Simulation summary

formula, symmetry, theory, result, lab value
common salt, -, r2SCAN+rVV10, formation energy per atom -2.1 eV per atom, "formation enthalpy -411.3 kJ/mol (cubic, 298 K)"
PbNaCs4NS3, P-1, r2SCAN meta-GGA, formation energy per atom -1.0 eV per atom, -
MoTcC2, R-3m, r2SCAN meta-GGA, calculated bandgap energy 0.0 eV, -
CoCuF8, C2/c, r2SCAN meta-GGA, "largest local moment 1.18 μB; μ_0M_s 0.20 T; lowest energy among non-FM spin configurations, referenced to FM 2 meV per magnetic atom", -
Ru2Ti, P-3m1, r2SCAN meta-GGA, magnetic moment per atom 0.0 μ_B/atom, -
La2NI3, P-1, HSE06 hybrid DFT, calculated direct band gap 3.70 eV, -
Al8Ga6ZnIrSc16, Fm-3m, DFT (PBEsol), magnetic moment per atom 0.0 μ_B/atom, -
NbRuSr2O6, I4122, SCAN, magnetic moment per atom 0.1 μ_B/atom, -